Calculated properties

formula	space group	case	theory	remark	result
rock-salt YS	Fm-3m	-	GGA-PBEsol	-	density of states within about 0.2 eV of the Fermi level 0.437 states/eV per atom; mean Fermi velocity 9.025 10⁵ m/s; Drude plasma energy (mean over directions) 6.966 eV; resistivity times mean free path, ρλ (mean over directions) 9.720 10⁻¹⁶ Ω m²
Al4CuRu	P4/mmm	sheared by +2.25% between the [100] and [001] axes	GGA-PBE	-	density of states within about 0.2 eV of the Fermi level 0.344 states/eV per atom
cadmium telluride (CdTe)	P63/mmc	-	r²SCAN	doubtful	density of states within about 0.2 eV of the Fermi level 0.150 states/eV per atom
GePSbZn2	P4mm	at 6 gigapascals	GGA-PBEsol	-	density of states within about 0.2 eV of the Fermi level 0.353 states/eV per atom
AgTe2Y	P4/mmm	at 1 gigapascals	r²SCAN	-	density of states within about 0.2 eV of the Fermi level 0.251 states/eV per atom; mean Fermi velocity 4.937 10⁵ m/s
Ga2La3Pb3Tl	P3	-	GGA-PBE	-	density of states within about 0.2 eV of the Fermi level 0.675 states/eV per atom
PdNi3Ge4	Pm	-0.8% uniaxial strain along [100]	revPBE	-	density of states within about 0.2 eV of the Fermi level 0.332 states/eV per atom; energy relative to the unstrained cell 0.365 meV/atom; uniaxial stress, positive in tension -1.066 GPa
InNi3Pd3Sn	Pmm2	-	GGA-PBEsol	-	density of states within about 0.2 eV of the Fermi level 1.138 states/eV per atom; spin polarisation near the Fermi level -43.84 %; largest spin moment on one atom 0.677 μB
Fe7Ni	C2/m	[100] axis strained uniaxially by -0.8%	GGA-PBE	-	density of states within about 0.2 eV of the Fermi level 0.896 states/eV per atom; spin polarisation near the Fermi level -0.92 %; largest spin moment on one atom 2.538 μB; energy relative to the unstrained cell 0.704 meV/atom; uniaxial stress, positive in tension -2.174 GPa
Ni6InAs	P4/mmm	-1.5% biaxial strain in the (001) plane, other dimensions held	GGA-PBE	doubtful	density of states within about 0.2 eV of the Fermi level 0.605 states/eV per atom
ordered Sn0.5Si1.5GeC	Pmm2	-	r²SCAN	-	density of states within about 0.2 eV of the Fermi level 0.205 states/eV per atom
Hf4ZrC2N3	Imm2	-	GGA-PBEsol	-	density of states within about 0.2 eV of the Fermi level 0.271 states/eV per atom